According to WC, a neutral gallium-on-phosphorus antisite (next to 4 Ga) in InGa₂Al₃P₆ (indium gallium aluminum phosphide) in P3m1 (48-atom simulation cell, with respect to the elemental phases) (remark: doubtful: it includes the strain energy of another functional's geometry) has a defect formation enthalpy ΔH_f of 2.12 eV.

At the HSE06 level, the (010) surface plane of Zn₂MgSe₂Te in Cm (4.2 Å thick) shows an E_surf of 0.28 J m-2.

According to r²SCAN, PbInZn₄Si₂As₈ in Amm2 has a volume per atom of 23.5 Å³/atom.

According to LDA, the (100) surface plane of Rh₂YB₂C in I4/mmm (7.5 Å thick) (remark: doubtful: it includes the strain energy of another functional's geometry) has an E_surf of 2.28 J m-2.

At the PBEsol level, substitutional boron on the zinc site in Zn₂SiO₄-II (sublattice concentration 1/12) shows a calculated maximum bandgap in the neighbourhood of the Fermi energy of 2.572 eV and a calculated HOMO-LUMO energy gap ΔE_HL of 0.000 eV. When undoped Zn2SiO4 (willemite, R-3) is measured, the band gap is 5.4 eV.

At the r²SCAN level, MgCd3ZnS3Se2 in Cm shows an E_f of -0.96 eV/atom.

At the r²SCAN+SOC level, a neutral zirconium-on-hafnium antisite (site 1 of 3) in ZrHfCN in P3m1 (36-atom supercell) shows a DOS within ~0.4 eV of E_F of 0.219 states/eV per atom.

At the HSE06 level, the (110) surface plane of Ca-La-Ag compound CaLa₄Ag₅ in P4/mmm (10.5 Å thick) shows a calculated E_g of 0.00 eV.

According to LDA (VWN), the (110) surface plane of Y-Pt-Al compound Y₂PtAl in P4/mmm (12.5 Å thick) (remark: doubtful: it includes the strain energy of another functional's geometry) has an E_surf of 1.34 J m-2.

According to r²SCAN, the (11-20) surface of Be2Hf in P6/mmm (5.6 Å film) has a ⟨d_NN⟩ of 2.316 Å, a slab thickness between the outermost nuclei of 3.709 Å and a minimum atomic pair distance r_min of 2.155 Å.

According to PET-OMat-S (machine-learned potential), the (101) surface plane of Ti-Nb-Ru compound Ti₃Nb₂Ru₅ in P4/mmm (9.0 Å thick) has an E_surf of 2.62 J m-2.

According to HSE06, the (100) surface plane of Hf₂WSi₂ (hafnium tungsten silicide) in P4/mbm (6.6 Å thick) has a WF of 4.07 eV.

At the PBEsol level, the (100) surface plane of LiNaSeO₄ in I4̄ (10.5 Å thick) shows an electron affinity χ of 3.64 eV.

According to r²SCAN, the Ru-Co-Ni compound RuCo₄Ni₃ in Pmm2 has a calculated E_g of 0.00 eV.

At the vdW-DF3-opt2 level, a neutral gold monovacancy (site 1 of 2) in Ba-Au-Cu compound Ba₂Au₃Cu in Fmmm (36-atom simulation cell, with respect to the elemental phases) (remark: doubtful: it includes the strain energy of another functional's geometry) shows a defect formation enthalpy ΔH_f of 1.32 eV.

According to vdW-DF2, an ultrathin sheet of AgSeO₃ in P2₁/m (layer count 1) has a DOS within ~0.2 eV of E_F of 0.598 states/eV per atom.